* rocksalt palladium monohydride: the relaxation of a second structure type (r2SCAN) DFT bandgap difference (zinc blende minus original structure) 0.00 eV, volume difference of the zinc-blende polymorph relative to the original structure 7.9 %
* triclinic Zr<sub>3</sub>NS<sub>4</sub>O<sub>17</sub>F<sub>5</sub> in P1: r2SCAN meta-GGA density ρ 2.97 g/cm³, E<sub>compound</sub> − E<sub>competing</sub> phases 80 meV atom⁻¹, atomization energy per atom 5.04 eV atom⁻¹
* hexagonal Y<sub>3</sub>Zr<sub>3</sub>CoSb<sub>2</sub> in P-62m: DFT (PBEsol) density ρ 6.68 g/cm³, E<sub>compound</sub> − E<sub>competing</sub> phases 81 meV atom⁻¹, density of states at the Fermi level 1.76 per eV per atom
* monoclinic anhydrous calcium sulfate in Cm: r2SCAN meta-GGA high-frequency dielectric constant ε<sub>∞</sub> (r2SCAN) 2.01 [observed: CaSO4 (anhydrite, Cmcm): electronic permittivity = 2.5 (polycrystal, at optical frequencies)]